{"formula": "(110) CaSn2S5 surface", "sg": "P-1, No. 2", "case": "7.7 Å film", "xc": "vdW-DF", "calculated E_gap [eV]": 0.81}
{"formula": "SrPtWO6", "sg": "P312, No. 149", "xc": "PET-OMAD-S (machine-learned potential)", "lowest zone-centre optic mode frequency (negative when imaginary) [cm-1]": 99.29}
{"formula": "(110) V2MoCr surface", "sg": "P4/mmm, No. 123", "case": "6.3 Å film", "xc": "SevenNet-0 (machine-learned potential)", "surface energy per unit area [J/m2]": 3.02}
{"formula": "SrMg5", "sg": "P4/mmm, No. 123", "case": "neutral Mg vacancy (V_{Mg}) (site 2 of 3), 54-atom cell", "xc": "DFT-LDA", "density of electronic states g(E) within roughly 0.4 eV on either side of the Fermi level [states/eV per atom]": 0.525}
{"formula": "Cu2CoSiO5", "sg": "C2/m, No. 12", "case": "In substituting for Co (In_{Co}), 1 in 4", "xc": "r²SCAN+rVV10", "remark": "doubtful: it includes the strain energy of another functional's geometry", "energy of substitution [eV]": -0.88}
{"formula": "(100) Li3NbO4 surface", "sg": "I4/mmm, No. 139", "case": "10.2 Å film", "xc": "rev-vdW-DF2", "ionization potential (IP) [eV]": 6.31}
{"formula": "ZrTeSe", "sg": "Cm, No. 8", "xc": "GGA-PBEsol", "density [g/cc]": 7.068, "nearest-neighbor distance averaged over all atoms [Å]": 2.800, "lattice constant a [Å]": 10.80, "b-axis length [Å]": 3.714, "length of lattice vector c [Å]": 8.135, "interaxial angle β in the conventional cell [degrees]": 120.9}
{"formula": "MgRh2Si", "sg": "Cmcm, No. 63", "case": "neutral Si vacancy (V_{Si}), 24-atom cell, from the pure elements", "xc": "r²SCAN", "E_f [eV]": 3.40}